formula; space group; method; electron λ_mfp (300 K, r2SCAN) [nm]
Sc3PS2; Immm; phonons alone in r2SCAN, at 300 K; 6.9